Computed values

Crystal, Space group, System, Theory, Remark, Result
"post-reactive complex for Nb(CH3)2F3 + Al(CH3)3 → Nb(CH3)3F2 + Al(CH3)2F (ligand exchange, gas phase)", -, S = 0, PBE0-D3(BJ)//ωB97X-D3(BJ), not checked against measurements, relative enthalpy ΔH at 298 K (isolated reactants taken as zero) -120.8 kJ mol⁻¹
(01-12)-oriented InF3 surface, -, "ligand transfer F* + BBr3 → Br* + BFBr2, which hands Br to a top In atom (originally bonded to 6 F), 1.17 nm² surface cell", rev-vdW-DF2//r²SCAN+rVV10, not checked against measurements, "adsorption energy before reaction (negative if bound) -1.49 eV; reaction energy from the separated reactants to the separated products -1.18 eV; reaction energy with products still adsorbed, relative to the separated reactants -1.15 eV"
MgO(111) hydroxylated to 13.1 bridging OH per nm², -, "reaction O-H* + TiCl4 → O-TiCl3* + HCl (first ligand exchange), 0.91 nm² surface cell", transition-state theory on rev-vdW-DF2//r²SCAN+rVV10, r2SCAN+rVV10 missed its lab check on barriers; a lower path may exist; the path was followed in a higher electronic state; the saddle may be that of another motion, "log10[k(400 °C)/s⁻¹], starting from an intermediate 9.9"
reactant complex of the gas-phase abstraction Mo((CH3)3CN)2(N(CH3)2)2 + OH → Mo(CH3C(CH2)(CH3)N)((CH3)3CN)(N(CH3)2)2 + H2O, -, 2S+1 = 2, ωB97M-V//ωB97X-D3(BJ), not checked against measurements, relative enthalpy ΔH at 298 K (isolated reactants taken as zero) -155.5 kJ mol⁻¹
NbAl3, I4/mmm, Sc on Nb's site, DFT-r2SCAN, -, Sc Bader charge 1.17 e; atomic magnetic moment of scandium 0 Bohr magnetons; relaxation volume 6.1 Å³; minimum Sc-Al distance 2.74 Å
SiH3CH3* → CH3* + SiH3* on C54-TiSi2(111) (Si-terminated) with 17.6 Ti/nm² preadsorbed, -, surface cell area 1.36 nm², optB88-vdW//rev-vdW-DF2, "the same calculation in rev-vdW-DF2 missed its lab check on clean surfaces' barriers; the program warned about an electronic state; an adsorbed state may be short-lived; it may split as it lands; the barrier may be far too high, as the path may not begin at the reactant's lowest pose; the path may rise further; only an estimate, as no saddle converged; further bonds break past the saddle", activation barrier relative to the adsorbed reactant 1.59 eV
reaction Co(tmeda)(CH3)Cl* + H* → Co(tmeda)Cl* + CH4* on Al/Co-terminated CoAl(110), -, tmeda: tetramethylethylenediamine, RPBE//rev-vdW-DF2, "the path's real top is probably higher; only an estimate, as no saddle converged; further bonds break past the saddle", reaction barrier referenced to the separately adsorbed reactants 0.99 eV
monolayer GaSe-type InS on a polar monolayer of α-In2Se3-type In2S3, -, "1×1 on 1×1 cells, the polar layer strained to fit, the polar layer's dipole towards GaSe-type InS, which lies on its fourfold side", rev-vdW-DF2, not checked against measurements, VBM relative to the vacuum level above -5.756 eV; vacuum-aligned CBM (top-side vacuum reference) -4.966 eV
hexagonal CdS, -, point defect Pd_Cd, DFT-HSE06, less sure for a partly filled d or f shell, (1+/0) thermodynamic transition level above the valence band edge 0.50 eV; (1+/0) thermodynamic transition level below the conduction band edge 1.73 eV; (0/1-) thermodynamic transition level above the valence band edge 1.51 eV; (0/1-) thermodynamic transition level below the conduction band edge 0.71 eV
β-ZrF4(-111), -, "ligand transfer F* + B(CH3)3 → CH3* + BF(CH3)2, which hands CH3 to a top Zr atom (originally bonded to 6 F), 1.80 nm² cell", transition-state theory on RPBE//r²SCAN+rVV10, r2SCAN+rVV10 missed its lab check on barriers; a lower path may exist, "common logarithm of the reaction frequency per free site in s⁻¹ at 150 °C, gas supplied at 1 Torr -19.4; common logarithm of the reaction frequency per free site in s⁻¹ at 250 °C, gas supplied at 1 Torr -15.7; common logarithm of the reaction frequency per free site in s⁻¹ at 350 °C, gas supplied at 1 Torr -13.2"
"aminated monoclinic HfO2(001), with 3.8 bridging NH2 and 3.8 bridging OH per nm²", -, "O atom (bonded to 2 O) of intact adsorbed O3, coverage 0.95 per nm²", PBEsol ΔSCF on r²SCAN+rVV10 geometries, "not checked against measurements; the surface is metastable, as it has a lower form; at best metastable, as a reacted form is lower; a bond of the surface opens; less sure, as electrons probably drifted into a level that the hole pulls down", O 1s chemical shift relative to O with 2 O neighbors in gas-phase O3 -8.50 eV
wurtzite AlN, P63mc, "Ga on Al's site next to S on N's site, charge 0, spin 1/2, about Cs symmetry, nucleus: Al with 4 N at 1.89 to 1.92 Å, 2.64 Å from the atom with the most spin, mean of 2 alike", DFT-HSE06, "the sign means little, as η is near 1", ²⁷Al CQ -2.00 MHz; EFG asymmetry parameter η 0.99
SiO2 on relaxed Si0.5Ge0.5(001), -, O atom (bonded to 2 Si at 1.61 to 1.65 Å with an angle of 134°; 3.4 Å from the defect's centre; 1.3 Å into the amorphous SiO2 from the interface) at a Ge dangling bond (backed by two Si and one Ge) (charge -1; 0.7 Å into the Si0.5Ge0.5 from the interface) in a stack, PBEsol ΔSCF on HSE06 geometries, atoms' shifts narrowly missed their lab check; one small model of the interface; the alloy is an ordered stand-in, "ΔEB(O 1s) relative to the same atom in the defect-free system -0.67 eV; O 1s chemical shift due to initial-state effects, relative to the same atom in the defect-free system -0.59 eV; ΔEB^final(O 1s), screening term only, vs. the same atom without the defect -0.08 eV"
4H-SiC, "P6_3mc, No. 186", "V_Si-N_C pair, at the h site of C and the k site of Si, spin moment 2 μB in charge state -1 and 1 μB in charge state -2", DFT-HSE06, -, total mass-weighted distortion ΔQ (-1/-2) 0.70 amu^½ Å; maximum displacement of any atom between the q = -1 and q = -2 geometries 0.05 Å
otherwise H-saturated Ge(001)(2×1), -, "reaction SiH2Cl2(g) → SiHCl2* + H* (dissociative adsorption; SiHCl2 goes to the Sn atom and H to the Ge atom) at the two atoms of one dimer (bare Ge and bare Sn), 2.56 nm² surface cell", transition-state theory on HSE06-D3(BJ)//r²SCAN+rVV10, r2SCAN+rVV10 missed its lab check on barriers; one fragment hasn't reached its own site; the saddle may be that of another motion, "log10 of the number of barrier crossings per second per free site from the gas at 1 Torr, 300 °C 1.9; log10 of the number of barrier crossings per second per free site from the gas at 1 Torr, 400 °C 1.8; log10 of the number of barrier crossings per second per free site from the gas at 1 Torr, 500 °C 1.9; log10[k(300 °C)/s⁻¹], starting from an intermediate 7.7; log10[k(400 °C)/s⁻¹], starting from an intermediate 8.5; log10[k(500 °C)/s⁻¹], starting from an intermediate 9.0"
gaseous TaF4(OSiMe3), -, name: tetrafluoro(trimethylsiloxo)tantalum, binary-encounter-Bethe (BEB) theory on G0W0 levels//ωB97X-D3(BJ), not checked against measurements, maximum total electron ionization cross section σ_max 21.4 Å²; electron energy at the ionization cross section maximum 92 eV
Mo, "Im-3m, No. 229", "brittle cleavage along a (100) sheet of Se solutes occupying Mo lattice sites, 2.52 Se atoms/nm² (1 per 4 primitive surface cells), charge-neutral supercell, cleaved between atomic layers 1.58 Å apart, Se on the relaxed cleavage surface", DFT-r2SCAN, r2SCAN probably overstates the clean faces' magnetism, workfunction (of the face with Se) 3.4 eV
bare Al(111), -, "ordered monolayer of the thiol C6H5F9S (R-SH → RS* + ½ H2, R = 1H,1H,2H,2H-perfluorohexyl), 3.63 molecules per nm², 1 per cell", rev-vdW-DF2, this kind of calculation missed its lab check, "monolayer thickness (top atom of the uncoated surface to top atom of the molecules, excluding H) 9.4 Å"
cleavage of the Ge–O bond of Ge(OH)3-OH by F⁻ in water, -, "associative pathway, 3 additional explicit waters, etchant concentration 1 mol/L", ωB97M-V/SMD//B3LYP-D4, this method missed its lab check, "adduct-intermediate electronic energy measured from the reactants at infinite separation -70.6 kJ mol⁻¹; ΔE‡_elec (separated reactants → TS2, Ge–O bond rupture, 2 × H transfer) -0.6 kJ mol⁻¹; electronic energy of the product complex relative to the isolated reactants -28.1 kJ mol⁻¹"
alpha-GeSe, -, point defect Ir_Ge, r²SCAN+rVV10, this charge state isn't settled, "shortest Ir–Se bond length, q = +1 2.51 Å; off-center displacement of Ir (charge state +1) 1.01 Å; shortest Ir–Ge bond length, q = 0 2.50 Å; off-center displacement of Ir (charge state 0) 1.00 Å; shortest Ir–Ge bond length, q = -1 2.45 Å; off-center displacement of Ir (charge state -1) 1.05 Å"
amorphous indium zinc oxide with an atomic In:Zn ratio of 1:3, -, "Zn atom (neighbours O at 1.93, 1.98, 2.02 and 2.04 Å; nearest metal Zn at 2.91 Å; 2.23 Å from the defect) at interstitial H (charge +1; as a hydroxyl; nearest metals Zn at 2.2 Å, Zn at 2.5 Å, In at 2.7 Å, In at 2.8 Å and Zn at 2.8 Å)", LAK ΔSCF on r²SCAN geometries, "not checked against measurements; a learned potential made the glass; without the cell's charged background, about 0.2 eV higher per unit of positive charge", ΔBE(Zn 2p) relative to the Zn mean in the defect-free film 0.31 eV
the reaction Ni(tmeda)Cl2* → Ni(tmeda)Cl* + Cl* on Ni/Si-terminated NiSi(111) precovered with 2.6 H per nm², -, "1.54 nm² cell, tmeda: tetramethylethylenediamine", harmonic transition-state theory on rev-vdW-DF2, "this method missed its lab check on clean surfaces' barriers; an adsorbed state may be short-lived; may be too fast, as any rise to the separated fragments isn't counted", base-10 logarithm of the forward reaction rate constant in s⁻¹ at 200 °C 10.8; base-10 logarithm of the forward reaction rate constant in s⁻¹ at 300 °C 11.1; base-10 logarithm of the forward reaction rate constant in s⁻¹ at 400 °C 11.3
quartz (SiO2), "P3_221, No. 154", "point defect Ag_Si, charge +1, spin 1, about C1 symmetry, nucleus: O with 1 Si at 1.63 Å and 1 Ag at 1.89 Å, 3.15 Å from the atom with the most spin", DFT-HSE06, "a lower, rearranged state exists; may be spin-contaminated", p-orbital spin population in the atom's PAW sphere 0.197 electrons
α-GaN, -, "Fe_Ga-Cd_Ga pair, charge -1, spin 5/2, about Cs symmetry, nucleus: Ga with 4 N at 1.94 to 1.95 Å, 3.17 Å from the atom with the most spin, mean of 2 alike, the higher in isotropic coupling's size of 2 such", DFT-HSE06, the isotropic part lacks core polarization, ⁶⁹Ga isotropic hyperfine coupling 6.33 MHz; anisotropic part (A∥ − a_iso)/2 of the ⁶⁹Ga hyperfine interaction 0.87 MHz